Calculated properties

| formula | space group | case | functional | remark | result |
|---|---|---|---|---|---|
| Si(111) with one H on each top Si atom | - | etch step (*Si)SiF3 + HF(g) → *SiH + SiF4(g) (HF breaking the last Si-Si back bond), periodic surface cell, 1.15 nm² in area | ωB97M-V//r²SCAN+rVV10 | r2SCAN+rVV10 missed its lab check on barriers | activation barrier (from the adsorbed state) 1.66 eV; transition-state energy (relative to the separated reactants) 1.46 eV; reverse barrier (from the adsorbed products) 2.80 eV |
| 4H-SiC | P63mc | Ni on Si's site, 4H polytype, charge -1, spin 3/2, on the hexagonal site of Si, about C3v symmetry, nucleus: C with 3 Si at 1.85 Å and 1 Ni at 1.98 Å, 1.98 Å from the atom with the most spin, mean of 3 alike | PBEsol on HSE06 geometries | - | isotropic ¹³C hyperfine coupling a 11.5 MHz; axial ¹³C hyperfine coupling b (A∥ = a + 2b) 6.14 MHz; net spin on the atom (in its Voronoi cell) 0.240 electrons |
| the reaction CH3C(C)(CH3)NH2* → CH3C(CH3)NH2* + C* on Rh(111) | - | - | harmonic transition-state theory on rev-vdW-DF2 | this method missed its lab check on barriers; the barrier may be too low, as DFT didn't follow the whole path | log10 of the forward rate constant in s⁻¹ (200 °C) 2.8; log10 of the forward rate constant in s⁻¹ (300 °C) 4.8; log10 of the forward rate constant in s⁻¹ (400 °C) 6.3; log10 of the backward rate constant in s⁻¹ (300 °C, per site at unit coverages) 6.9 |
| Cl-covered Pt(110) at a coverage of 4.6 Cl atoms/nm², starting from the clean surface | - | periodic surface cell, 0.87 nm² in area | r²SCAN+rVV10 | its electronic state is in doubt; r2SCAN+rVV10's magnetism here may be an artefact | number of broken back bonds in the cell 0.0 |
| the gas-phase ion-pair formation e⁻ + TiCl(OEt) → Ti(OEt)⁺ + Cl⁻ + e⁻ | - | - | B2GP-PLYP-D3(BJ)//ωB97X-D3(BJ) | not checked against measurements | thermochemical threshold energy at 0 K 7.78 eV |
| gaseous GaH3(AsH3) | - | name: (arsine)trihydridogallium | r²SCAN-D4//ωB97X-D3(BJ) | not checked against measurements | vertical ionization energy 9.98 eV; adiabatic ionization energy 9.02 eV; adiabatic electron affinity (the anion is in loosely held pieces) 0.70 eV; anion vertical detachment energy (the anion is in loosely held pieces) 2.56 eV |
| alpha-alumina | No. 167 | lead replacing aluminum (Pb_Al), in the q = +1 charge state | r2SCAN | - | displacement of Pb from the lattice site 0.17 Å |
| isolated slab of 10 cation layers cleaved from bulk rutile TiO2 (P42/mnm) along the (001) plane | - | 2×2 supercell, 4 HCl adsorbed on each surface per 84 Å² cell | r²SCAN+rVV10 | not checked against measurements | effective coordination number in cation layer 1 (counted from the surface, mean of both faces) 4.7; effective coordination number in cation layer 2 (counted from the surface, mean of both faces) 5.4; effective coordination number in cation layer 3 (counted from the surface, mean of both faces) 5.6; effective coordination number in cation layer 4 (counted from the surface, mean of both faces) 5.8; effective coordination number in cation layer 5 (counted from the surface, mean of both faces) 5.8 |
| L10 PtZn | No. 123 | cell and coordinates from the r²SCAN meta-GGA | r²SCAN + spin-orbit coupling + Boltzmann transport with a constant relaxation time | the same calculation in r2SCAN missed its lab check on Hall coefficients for a constant mean free path | ordinary weak-field Hall coefficient at 295 K (negative if electron-like) (field along a) -0.223 ×10⁻¹⁰ m³/C; ordinary weak-field Hall coefficient at 295 K (negative if electron-like) (field along c) 1.79 ×10⁻¹⁰ m³/C; ordinary weak-field Hall coefficient at 295 K (negative if electron-like) (averaged over directions) 0.448 ×10⁻¹⁰ m³/C |
| amorphous ternary oxide containing indium and zinc in a mole ratio of 1 to 1 | - | In atom (bonded to 6 O; 3.56 Å from the defect) at interstitial H (charge +1; as a hydroxyl; nearest metals Zn at 2.5 Å, In at 2.6 Å, In at 2.6 Å, Zn at 2.6 Å and Zn at 2.9 Å) | LAK on r²SCAN geometries | such values missed their lab check, which had only other elements; a learned potential made the glass; includes a lasting rearrangement of the glass; the sign means little, as η is near 1 | quadrupole coupling C_Q of ¹¹⁵In -174 MHz |
| short-circuited MoSi2(001)/Hf0.5Zr0.5O2(001)/MoSi2(001) capacitor with a ferroelectric Pca2_1 film and Si-terminated electrodes | - | 8 cation planes thick, ordered alloy, tetragonal MoSi2 strained to fit the film, abrupt single-domain model, polarization counted from cubic fluorite, polarized from bottom to top, with one O moved from the film's outermost layer into the electrode at the bottom interface, one per 53 Å², neutral cell, planes counted from the interface that the polarization points away from | r²SCAN+rVV10 | not checked against measurements | density of states at the Fermi level in cation plane 7 0.0085 per eV per cation; density of states at the Fermi level in cation plane 8 0.11 per eV per cation |
| SiH2CH3* → CH3* + SiH2* on Si-terminated tetragonal MoSi2(112) | - | - | harmonic transition-state theory on optB88-vdW//rev-vdW-DF2 | the same calculation in rev-vdW-DF2 missed its lab check on barriers; only an estimate, as no saddle converged | log10 of the forward rate constant in s⁻¹ (200 °C) 1.5; log10 of the forward rate constant in s⁻¹ (300 °C) 3.4; log10 of the forward rate constant in s⁻¹ (400 °C) 4.7; log10 of the backward rate constant in s⁻¹ (300 °C, per site at unit coverages) 1.2 |
| silanol-terminated SiO2(101) in the α-cristobalite structure, αOH = 4.9 OH/nm² (single silanols only) | - | reaction O-Mo(NtBu)2(NMe2)* → O-MoH(NtBu)2* + MeN=CH2 (β-hydride elimination; following O-H* + Mo(NtBu)2(NMe2)2 → O-Mo(NtBu)2(NMe2)* + HNMe2; the grafted Mo is bonded to one O of the surface), slab model with a 1.63 nm² lateral cell | r²SCAN+rVV10 | - | Bader charge of the reacting Mo atom at the transition state 2.24 e; Bader charge of the reacting C atom at the transition state 0.71 e; Bader charge of the reacting N atom at the transition state -1.29 e; Bader charge of the reacting H atom at the transition state -0.36 e |
| CH3CH2CH2 on a C54 TiSi2(131) surface terminated by both Si and Ti atoms (indexed with a < b < c) | - | - | optB88-vdW//rev-vdW-DF2 | the same calculation in rev-vdW-DF2 missed its lab check | formation energy (against CH4(g) and H2(g)) 1.08 eV |
| pristine Ru(0001) | - | reaction Ru(tmm)(CO)3 → Ru(tmm)(CO)2* + CO* (Ru(tmm)(CO)3 = tricarbonyl(trimethylenemethane)ruthenium) at a full inhibitor layer of thiophene (bound by thiophene → C4H4S*; 2.5 per nm²), less one molecule per cell,, 1.57 nm² of surface per supercell | rev-vdW-DF2//r²SCAN+rVV10 | not checked against measurements; the inhibitors move aside, over an unknown barrier | reaction energy (from the separated reactants to the adsorbed products) -1.90 eV |
| bare Mo(110) surface | - | surface Mo atom (bonded to 10 Mo, and to Cl of the adsorbate; level with the adsorbate-free surface's top heavy atom) beside intact adsorbed HfCl4, coverage 0.89 × 10¹⁴ cm⁻² | RPBE ΔSCF on r²SCAN+rVV10 geometries | its lab check passed, but had no case like this | core-level Mo 3d5/2 binding energy (from the Fermi level, calibrated to one measured line) 227.72 eV; core-level Mo 3d5/2 binding-energy shift (relative to the substrate's own line) -0.17 eV |
| gaseous SiHBrI2 | - | name: bromodiiodosilane | B2GP-PLYP-D3(BJ)//ωB97X-D3(BJ) | - | vertical ionization energy 9.53 eV |
| melt-quenched amorphous InGaZnO4 (quench rate 3 K/ps) | - | O atom (bonded to 1 Ga and 3 Zn; 3.46 Å from the defect) at an O vacancy holding two H (charge +2; as one H on metal and a hydroxyl; the missing O was bonded to 2 In and 1 Zn; nearest metals In at 2.1 Å, Zn at 2.1 Å, In at 2.2 Å, Ga at 2.9 Å and Zn at 3.4 Å) | r2SCAN | such values missed their lab check; a learned potential made the glass; the sign means little, as η is near 1 | quadrupole coupling C_Q of ¹⁷O 3.71 MHz; field-gradient asymmetry η 0.99 |
| isolated K⁰–Cd⁰ atom pair | - | lowest unrestricted SCF solution located | scalar-relativistic r²SCAN | - | expectation value of S² (2 Å apart) 0.76; expectation value of S² (2.2 Å apart) 0.76; expectation value of S² (2.4 Å apart) 0.76; expectation value of S² (2.6 Å apart) 0.76; expectation value of S² (2.8 Å apart) 0.76; expectation value of S² (3 Å apart) 0.76 |
| ZnO (zinc oxide) | - | lithium at an interstitial site (Li_i), in the q = +1 charge state | r2SCAN | - | distance from Li to O (the 4th to 6th nearest O) 2.57 Å; stretching force constant between Li and O (the 4th to 6th nearest O) -0.9 eV/Å² |
| amorphous In-Ga-Zn oxide (In:Ga:Zn = 1:3:2) | - | Ga atom (neighbours O at 1.85, 1.89 and 1.92 Å; nearest metal Ga at 2.85 Å; 1.82 Å from the defect) with the most spin in its sphere at an O vacancy holding one H (charge 0; as H on metal; the missing O was bonded to 2 Ga and 1 Zn; nearest metals Ga at 1.7 Å, Ga at 1.8 Å, Zn at 2.0 Å, Ga at 3.5 Å and Zn at 3.6 Å) | LAK on r²SCAN geometries | not checked against measurements; a learned potential made the glass; the isotropic part lacks core polarization; this form is never the stable one in HSE06 | isotropic ⁶⁹Ga hyperfine coupling 3033 MHz; principal ⁶⁹Ga hyperfine value (smallest in size) 2946 MHz; principal ⁶⁹Ga hyperfine value (middle in size) 2947 MHz; principal ⁶⁹Ga hyperfine value (largest in size) 3205 MHz |
| the gas-phase dissociation Rh(OAc)3 → Rh(OAc)2 + OAc | - | - | r²SCAN-D4//ωB97X-D3(BJ) | not checked against measurements | bond dissociation energy at 0 K 3.06 eV |
| aqueous half-reaction [MoO2Cl2(OH)(H2O)]⁻ + H⁺ + e⁻ ⇌ [MoOCl2(OH)2(H2O)]⁻ | - | - | PBE0-D3(BJ)/SMD//B3LYP-D4 with no outer waters | the same calculation in ωB97M-V/SMD missed its lab check; the method's mean absolute error on like measurements is 0.38 V | standard reduction potential vs SHE 0.37 V |
| the transition state of the gas-phase reaction H2O + SiF(OSiH3)3 → HF + Si(OH)(OSiH3)3 | - | singlet path; second reactant: a molecular model of a fluoride; surface modeled: silica | ωB97X-D3(BJ) | - | Si-O distance (forming bond) 1.80 Å; Si-O Mayer bond order (forming bond) 0.83 |